Simulation summary

Ca$_3$Hg$_2$P$_4$ (C2/m); PET-OMAD-S (machine-learned potential); average volume per atom: 21.3 Å³ per atom
SrRhGe3 (I4mm), (100) surface, 4.4 Å film; DFT-HSE06 (remark: doubtful: it includes the strain energy of another functional's geometry); γ$_{surf}$: 0.94 J m⁻²
Pd$_2$AgSe$_4$ (I4$_1$/amd), Ag-site In (In$_{\mathrm{Ag}}$), substitution level 1/4; v2-sregTM; average DOS within approximately ±0.4 eV of the Fermi level: 0.530 states/eV per atom
Co$_5$Ni$_2$ (001) (C2/m), film thickness 16.2 Å; AM05; net magnetic moment μ: 1.39 μ_B/atom
Pd$_2$Cu$_3$Ga$_8$ (Cmmm), Ga-site Si (Si$_{\mathrm{Ga}}$) (next to 4 Cu, 4 Ga and 2 Pd), substitution level 1/16; SOGGA (remark: doubtful: it includes the strain energy of another functional's geometry); substitutional energy: 0.14 eV
TaReSi (10$\bar{1}$0) (P$\bar{6}$2m), film thickness 17.8 Å; DFT-r2SCAN; γ$_{surf}$: 2.62 J m⁻²
HfTi$_3$Zn$_8$ (P3m1); PBEsol+DMFT; maximum dynamically screened moment of a d shell in the paramagnetic state: 0.890 μ_B; largest instantaneous d-electron local moment: 1.889 μ_B
Si$_3$C$_2$Ge (100) (Pmn2$_1$), film thickness 7.8 Å; DFT (LDA); ionization potential: 5.00 eV
Ba$_2$GaSnAs (100) (P2$_1$/m), film thickness 15.0 Å; DFT-PBEsol; WF: 3.00 eV
NaN3 (R-3m), C substituting for N (4-fold site), 1 in 39; r²SCAN+D3(BJ)-ATM (remark: doubtful: the run may have ended in a false, metastable or unconverged electronic or spin state); calculated energy gap between occupied and unoccupied states: 0.000 eV
CsIBr$_2$ (10$\bar{1}$0) (R$\bar{3}$m), film thickness 11.1 Å; DFT (LDA) (remark: doubtful: it includes the strain energy of another functional's geometry); γ$_{surf}$: 0.16 J m⁻²
La$_4$PdPSeS (P2/m); BLYP; average volume per atom: 29.4 Å³ per atom
Ta2N (P-31m), (11-20) surface, 5.3 Å film; N12; WF: 3.56 eV
HfTa$_5$Mo$_4$ (101) (P4/mmm), film thickness 9.5 Å; MACE-MPA-0 (machine-learned potential); γ$_{surf}$: 2.92 J m⁻²
HfSTe (Pm), 2D sheet, 2L; HSE06+D3(BJ) (remark: doubtful: the smearing may have much effect on the result); calculated bandgap: 0.00 eV
CsLiTlBi (11$\bar{2}$0) (R3m), film thickness 9.8 Å; HSE12; calculated E$_g$^dir: 1.051 eV